| Crystal | Symmetry | System | Method | Remark | Result | experiment |
|---|---|---|---|---|---|---|
| Ag5Pt3 | No. 65 | - | EAM (force field) | - | Θ_D (elastic) 228.9 K | - |
| Gd3NbO7 | C2221 | +3% shear strain between [010] and [100] | SevenNet-0+D3(BJ) (machine-learned potential) | - | energy difference ΔE with respect to the unstrained lattice 2.298 meV per atom; shear stress σ_s 1.772 GPa | - |
| strontium zirconate | No. 62 | ε_biax = +3% in the (100) plane | HSE06 | - | electron effective mass m* 0.60 m0 | - |
| Hg2Zn3S2Te3 | R3m | +3% uniaxial strain along [1-100] | MACE-MPA-0 (machine-learned potential) | - | volume per atom 29 A^3/atom | - |
| GaNbZr | No. 139 | - | PET-OMAD-S (machine-learned potential) | - | lowest Γ-point phonon frequency excluding acoustic modes (imaginary reported as negative) 94.74 cm^-1 | - |
| GaMn3Zr2 | No. 166 | at 5 gigapascals | LDA | - | density of electronic states g(E) within roughly 0.2 eV on either side of the Fermi level 1.114 states/eV per atom | - |
| WCuAl | Imma | - | PBEsol | - | bulk modulus B_0 218 GPa | - |
| Hg2La3Sn4 | No. 12 | - | PET-OMAD-S (machine-learned potential) | - | volume per atom 28 A^3/atom | - |
| NaMnO2 | P-1 | - | PET-OMat-S (machine-learned potential) | - | Voigt–Reuss–Hill shear modulus 62.89 GPa; Young's modulus E in the Hill approximation 152.6 GPa; Poisson's ratio (Voigt–Reuss–Hill average) 0.213; polycrystalline longitudinal sound velocity 6.545 km/s; v_t (polycrystal) 3.951 km/s; Θ_D (elastic) 579.1 K | - |
| URh2Ge2 | P4/nmm | - | MS-B86bl | not the ground state | calculated band gap 0.0 eV | URh2Ge2 (phase not stated): band gap 0 eV (a metal, no gap) |
| Ni7Ta2 | No. 12 | - | EAM (force field) | without LO-TO splitting | maximum zone-center phonon frequency (no LO-TO splitting) 439 cm^-1 | - |
| AsBr2ClSr3 | No. 123 | ε_biax = +1% in the (001) plane | r2SCAN | - | volume per atom 35 A^3/atom | - |
| FeB2 | Pmmn | - | PBEsol+DMFT | - | largest persistent d-electron local moment in the paramagnet 0.125 μ_B; maximum instantaneous local moment of a d shell 1.677 μ_B; quasiparticle mass enhancement 1/Z 1.249 | - |
| Ge6MoTi2 | No. 21 | (001) biaxial strain, ε_∥ = +1%, ε_⊥ = 0 | LDA | - | density of electronic states g(E) within roughly 0.2 eV on either side of the Fermi level 0.321 states/eV per atom; energy difference ΔE with respect to the unstrained lattice 3.230 meV per atom; avg. in-plane stress (+ = tension) 3.348 GPa | - |
| CoLi4S7Sn2 | No. 5 | - | MACE-MPA-0 (machine-learned potential) | - | bulk modulus B_0 34 GPa | - |
| AsBrC | No. 160 | (0001) biaxial strain, ε_∥ = -1.5%, ε_⊥ = 0 | r2SCAN+D3(BJ) | - | calculated lowest direct band-gap energy E_dir 3.152 eV | - |
| chalcopyrite CdSiAs2 | I-42d | -2.25% biaxial strain in the (100) plane | HSE06 | - | calculated band gap 1.6 eV | unstrained CdSiAs2 (chalcopyrite, I-42d): band gap 1.6 eV (298 K) |
| AsO6PbSbSr | No. 216 | - | PBEsol | - | formation energy per atom -1.6 eV atom⁻¹ | - |
| Cr2FeGaN | P4/mmm | +2.4% biaxial strain in the (001) plane, other dimensions held | PBEsol+SOC | - | calculated band gap 0.0 eV | - |
| In4O3 | No. 139 | - | WC | - | formation energy per atom -0.8 eV atom⁻¹ | - |
| AsCaInS | No. 160 | - | PBEsol | - | lowest Γ-point phonon frequency excluding acoustic modes (imaginary reported as negative) 40.96 cm^-1 | - |
| RuS4Sr2 | No. 139 | at 4 gigapascals | r2SCAN | - | density of electronic states g(E) within roughly 0.2 eV on either side of the Fermi level 0.603 states/eV per atom | - |
| Ge3S3Sc2Te3 | No. 160 | - | MS1 | - | density of electronic states g(E) within roughly 0.4 eV on either side of the Fermi level 0.216 states/eV per atom | - |
| MoSiC2 | R3m | - | r2SCAN | - | formation energy per atom 0.1 eV atom⁻¹ | - |